hydrogen interstitial near the interface between orthorhombic Hf<sub>0.5</sub>Zr<sub>0.5</sub>O<sub>2</sub>(100) and amorphous Al<sub>2</sub>O<sub>3</sub>, 5.4 Å into the amorphous Al2O3 from interface 2, bonded to 1 O at charge +1, bonded to 2 Al at charge -1, Fermi level at the VBM of orthorhombic Hf0.5Zr0.5O2, against H2 molecules / hybrid DFT (HSE06) (remark: one site in one model; not checked against measurements) / E<sub>f</sub> (q = +1): -2.98 eV / E<sub>f</sub> (q = 0): 2.64 eV